Simulation summary

[DFT-HSE06] K2GeSe3 (P-1): calculated E_gap = 2.70 eV
[DFT-r2SCAN] Ta3C2 (P-3m1): calculated E_gap = 0.00 eV